PET-MAD-S 1.6 (machine-learned potential) run on orthorhombic Nb3TeSe (Fmm2, orthorhombic) (remark: doubtful: it includes the strain energy of another functional's geometry) finished: ΔEf = -0.57 eV per atom
hybrid DFT (HSE06) run on hexagonal Y-Rh-Au compound Y3Rh2Au3 (P-62m, hexagonal) (remark: doubtful: it includes the strain energy of another functional's geometry) finished: ΔEf = -0.93 eV per atom
r2SCAN+SOC run on tetragonal ordered W0.5Mo0.5GeSi (P4/mmm, tetragonal) (remark: doubtful: it includes the strain energy of another functional's geometry) finished: ΔEf = -0.16 eV per atom
MACE-MPA-0 (machine-learned potential) run on monoclinic GaLiSi2O6 (C2/c, monoclinic) finished: ΔEf = -2.64 eV per atom
PET-OMat-S (machine-learned potential) run on orthorhombic CuHg2AlSe4 (copper mercury aluminum selenide) (Pmn21, orthorhombic) finished: ΔEf = -0.40 eV per atom
vdW-DF3-opt2 run on trigonal Nb3S4 (niobium sulfide) (P-3m1, trigonal) finished: ΔEf = -1.27 eV per atom
r2SCAN+rVV10 run on tetragonal Ca-Pd-Au-Ga compound CaPdAuGa2 (P4/nmm, tetragonal) finished: ΔEf = -0.70 eV per atom
DFT (r2SCAN) run on PdCu2Sn2 (P-6m2) finished: ΔEf = -0.08 eV per atom
DFT (r2SCAN) run on Ta3Nb4Rh (P4/mmm) finished: ΔEf = -0.13 eV per atom
MACE-MPA-0 (machine-learned potential) run on monoclinic Sr-Pt-Zn compound Sr2PtZn (P21/m, monoclinic) finished: ΔEf = -0.61 eV per atom
TM run on tetragonal Ta-Mo-Fe compound Ta3Mo2Fe (P4/mmm, tetragonal) (remark: doubtful: it includes the strain energy of another functional's geometry) finished: ΔEf = -0.15 eV per atom
DFT (r2SCAN) run on monoclinic Ni-Co-In compound Ni4Co3In3 (P2/m, monoclinic) finished: ΔEf = 0.15 eV per atom
DFT (LDA) run on monoclinic Pb4AsI5 (C2/m, monoclinic) finished: ΔEf = -0.72 eV per atom
SCAN+rVV10 run on Tl2PbI4 (C2/m) (remark: doubtful: it includes the strain energy of another functional's geometry) finished: ΔEf = -0.83 eV per atom
hybrid DFT (HSE06) run on rhombohedral Mo-W-Cr compound Mo3WCr9 (R3m, rhombohedral) finished: ΔEf = 0.92 eV per atom
hybrid DFT (HSE06) run on Au5In2 (C2/c) (remark: doubtful: it includes the strain energy of another functional's geometry) finished: ΔEf = -0.16 eV per atom